First-principles data

We ran DFT (r2SCAN) on Ti<sub>Al</sub> in wurtzite AlN (P6<sub>3</sub>mc) (charge -1, 2 unpaired electrons) and found that its off-centre shift of titanium relative to the lattice site is 0.23 Å.